{"formula": "intermetallic IrCoCu2Al6", "sg": "#156", "xc": "WC", "density of states within about 0.2 eV of the Fermi energy [states/eV per atom]": 0.245}
{"formula": "intermetallic Au4CuIn5", "sg": "#156", "xc": "GGA-PBEsol", "V/N [Å^3/atom]": 22}
{"formula": "copper bismuth sulfide Cu3BiS4", "sg": "#215", "xc": "TM", "density of states within about 0.2 eV of the Fermi energy [states/eV per atom]": 0.616}
{"formula": "magnesium lead zinc selenide Mg2PbZnSe4", "sg": "#6", "xc": "DD-r²SCANH", "calculated band-gap energy [eV]": 1.9}